{"compound": "a-InGaZnO (In:Ga:Zn = 3:1:2)", "system": "In atom (bonded to 5 O at 2.05 to 2.34 Å), quenched structure 7, no defects", "method": "HSE06 on r2SCAN geometries", "remark": "such values missed their lab check, which had only other elements; a learned potential made the glass; the sign means little, as η is near 1", "¹¹⁵In quadrupole coupling C_Q (eQV_zz/h) [MHz]": -167}
{"compound": "gas-phase reaction SiCl3(StBu) → SiCl3 + StBu", "method": "PBE0-D3(BJ)", "remark": "not checked against measurements", "BDE_298 [kJ/mol]": 352.6, "entropy of reaction, ΔS_rxn (T = 298 K, P = 1 bar) [J/(mol K)]": 185}